| Crystal | Space group | System | Theory | Remark | Result |
|---|---|---|---|---|---|
| amorphous In-Ga-Zn-O (In:Ga:Zn = 4:2:3) | - | In atom (with a share of the trapped electrons; neighbours O at 2.09, 2.16 and 2.33 Å; nearest metal Zn at 2.63 Å; 4.2 Å from the defect) at interstitial H (charge -1; as a hydroxyl; nearest metals Ga at 2.2 Å, Zn at 2.2 Å, Ga at 2.5 Å, Zn at 2.6 Å and In at 3.1 Å) | LAK on r2SCAN geometries | such values missed their lab check, which had only other elements; a learned potential made the glass; metals trap two of the electrons, and in HSE06 such forms are almost never as stable as charge +1; includes a lasting rearrangement of the glass | ¹¹⁵In NQCC (C_Q) -428 MHz; asymmetry parameter η of the electric field gradient tensor 0.45 |
| Mo(110)-(2×1) with 0.5 ML of O in threefold hollow sites | - | Cl atom (bonded to Mo; one of 2 alike) of intact adsorbed MoO2Cl2, at a coverage of 0.89/nm² | PBEsol ΔSCF on r2SCAN+rVV10 geometries | not checked against measurements; partly dissociated, with a bond stretched by over 18% | Cl 2p3/2 CLS vs. Mo-bonded Cl in gas-phase MoO$_2$Cl$_2$ (WF of the adsorbate-free surface added) -3.38 eV |
| Hf_Ga with added H near the a-HfO$_2$/a-InGa$_3$Zn$_2$O$_8$ interface | - | 2.8 Å deep in a-InGa$_3$Zn$_2$O$_8$, measured from interface 1 | DFT-r2SCAN | one site in one model; includes a wider rearrangement of the stack; not checked against measurements | E$_{bind}$ of H (isolated-atom reference, positive = stable against loss of the atom), E$_F$ at the amorphous InGa$_3$Zn$_2$O$_8$ VBM 5.08 eV; binding energy E$_b$ referenced to an isolated H atom, positive for a bound state, for the Fermi level at the middle of the amorphous InGa$_3$Zn$_2$O$_8$ band gap 4.22 eV; energy released on binding a free H atom, with the Fermi level at the conduction-band minimum of amorphous InGa$_3$Zn$_2$O$_8$ 3.37 eV |
| Ru | P63/mmc | in uniaxial strain normal to (10-10), lateral lattice held | DFT-r2SCAN | - | longitudinal elastic constant C$_L$ in the small-strain limit 603 GPa |